First-principles data

compound  space group  theory  average volume per atom [Å³ per atom]
CoAu3Cu2Sn6  P-3m1  MACE-MPA-0 (machine-learned potential)  21